Simulation summary

crystal	space group	system	functional	remark	result
NbCr3C4	Pm-3m	-	PBEsol	-	K_0 240 GPa
Hf₃TaSiGe	Ama2, #40	-	HSE03+SOC	doubtful: it includes the strain energy of another functional's geometry	ΔE vs. C2 order -1.310 meV/atom
TiRuAl₂	F4̄3m, #216	+0.75% biaxial strain in the (111) plane	LDA	-	direction-averaged hole mass m_h (harmonic mean) 0.604 m₀
PtCo₃Pd	Imm2, #44	-	PBEsol	-	mean density of states in a window of roughly ±0.2 eV centred on E_F 1.057 states/eV per atom; near-E_F spin polarization -68.44 %; largest local spin magnetic moment μ_spin 1.845 Bohr magnetons
Cu₂HgSnSSe₃	Aem2, #39	-	HSE06	doubtful: it includes the strain energy of another functional's geometry	ΔE vs. Cm order 39.87 meV/atom
Sc₂RuNi	Fm3̄m, #225	-	HSE06	-	mean density of states in a window of roughly ±0.2 eV centred on E_F 0.252 states/eV per atom; avg. Fermi velocity v_F 6.554 10⁵ m/s
LiCuBi₂O₂S₂	P4̄m2, #115	-	WC	doubtful	direction-averaged hole mass m_h (harmonic mean) 0.913 m₀
MnFePtNi5	Amm2	on the lattice of MnFeCoNi5	PBEsol	-	mean density of states in a window of roughly ±0.2 eV centred on E_F 0.778 states/eV per atom; near-E_F spin polarization -18.25 %; VRH shear modulus G 131.3 GPa; VRH-averaged elastic modulus E 343.6 GPa; largest local spin magnetic moment μ_spin 3.074 Bohr magnetons; Poisson's ratio (Voigt–Reuss–Hill average) 0.308